| Crystal | Space group | Case | observed | Theory | Remark | Surface formation energy [J/m^2] |
|---|---|---|---|---|---|---|
| tetragonal SiS₂ | - | (110) surface, t_film = 12.0 Å | - | PBE+D3 | doubtful: it includes the strain energy of another functional's geometry | 0.73 |
| L10 NiPt | - | (110) surface, t_film = 15.4 Å | - | PET-OMat-S (machine-learned potential) | - | 2.13 |
| CdZnO2 | P3m1 | (11-20) surface, 3.4 Å film | - | GGA-PBEsol | doubtful: it includes the strain energy of another functional's geometry | 0.82 |
| AuSe | C2/m, no. 12 | (010) surface, t_film = 5.6 Å | - | PET-OMAD-S (machine-learned potential) | - | 0.80 |
| ordered W₀.₅Mo₀.₅N | P3m1, no. 156 | (11-20) surface, t_film = 5.8 Å | - | DFT-LDA | - | 1.76 |
| AgCuIn4 | I422 | (100) surface, 13.7 Å film | - | GGA-PBE | - | 0.55 |
| ordered Hf₀.₅Ti₀.₅CoSb | R3m, no. 160 | (11-20) surface, t_film = 4.2 Å | - | GGA-PBEsol | - | 1.88 |
| LiSbTe2 | P-3m1 | (11-20) surface, 8.5 Å film | - | GGA-PBEsol | - | 0.39 |
| PdNiGeSi | P2₁/m, no. 11 | (010) surface, t_film = 3.4 Å | - | PET-OMat-S (machine-learned potential) | - | 0.98 |
| NbAs₂ | I4/mmm, no. 139 | (110) surface, t_film = 7.2 Å | - | r2SCAN meta-GGA | doubtful: it includes the strain energy of another functional's geometry | 0.73 |
| KCo₂SbAs | I4mm, no. 107 | (100) surface, t_film = 5.7 Å | - | GGA-PBEsol | - | 1.08 |
| Ti | Fm-3m | (110) surface, 8.6 Å film | Ti (phase not stated): mean surface energy 1.69 J/m² (solid-vapor, at the melting point) | MEAM (force field) | - | 2.27 |
| GaAlAsBi | R3m, no. 160 | (11-20) surface, t_film = 4.3 Å | - | PET-OMAD-S (machine-learned potential) | - | 0.39 |
| LuCuNI | P3m1 | (11-20) surface, 5.6 Å film | - | GGA-PBEsol | - | 0.78 |
| WN | P6₃/mmc, no. 194 | (10-10) surface, t_film = 9.8 Å | - | MACE-MPA-0 (machine-learned potential) | - | 1.67 |
| HfWO₄ | Cmmm, no. 65 | (100) surface, t_film = 10.1 Å | - | DFT-LDA | doubtful: it includes the strain energy of another functional's geometry | 1.43 |
| rock-salt RbF | - | (001) surface, t_film = 14.4 Å | - | GGA-PBE | - | 0.15 |
| wurtzite AlP | P6₃mc, no. 186 | (10-10) surface, t_film = 6.7 Å | - | DFT-LDA | - | 0.96 |
| CrTi₃ZrN₅ | I4mm, no. 107 | (110) surface, t_film = 6.4 Å | - | r2SCAN meta-GGA | doubtful: it includes the strain energy of another functional's geometry | 1.25 |
| WMo | Cmmm | (010) surface, 6.7 Å film | - | PET-OMat-S (machine-learned potential) | - | 3.04 |
| RbLi₂H₃ | P-3m1, no. 164 | (11-20) surface, t_film = 6.7 Å | - | GGA-PBE | doubtful: the cells may differ in a second way, such as a distortion that only some of them made, so their differences needn't come from the stated change | -0.17 |
| Mo₂Pt₃Pd | Pmm2, no. 25 | (110) surface, t_film = 6.7 Å | - | GGA-PBEsol | - | 2.31 |
| rutile SnO₂ | - | (100) surface, t_film = 4.8 Å | - | GGA-PBEsol | - | 1.28 |
| ordered ZnS₀.₅Se₀.₅ | P3m1, no. 156 | (11-20) surface, t_film = 9.9 Å | - | r2SCAN meta-GGA | - | 0.43 |
| α-alane (AlH₃) | - | (11-20) surface, t_film = 6.7 Å | - | PBE+D3 | doubtful: it includes the strain energy of another functional's geometry | 0.74 |
| NbS2 | P42/mnm | (100) surface, 6.0 Å film | - | GGA-PBEsol | - | -0.07 |
| ordered AlP₀.₅As₀.₅ | R3m, no. 160 | (11-20) surface, t_film = 3.9 Å | - | WC | doubtful: it includes the strain energy of another functional's geometry | 0.73 |
| wurtzite ZnS | - | (10-10) surface, t_film = 10.0 Å | - | Stillinger-Weber (force field) | - | 1.03 |
| ScNbSi2 | Pmn21 | (100) surface, 7.3 Å film | - | GGA-PBEsol | - | 2.02 |
| RbZnBr₃ | P6₃/mmc, no. 194 | (10-10) surface, t_film = 6.4 Å | - | PET-MAD-S 1.6 (machine-learned potential) | - | 0.12 |
| Li₂PtSb | F-43m, no. 216 | (110) surface, t_film = 6.7 Å | - | GGA-PBE | - | 0.72 |
| ordered NbAs₀.₅P₀.₅ | Pc, no. 7 | (010) surface, t_film = 9.6 Å | - | r2SCAN meta-GGA | doubtful: it includes the strain energy of another functional's geometry | 1.96 |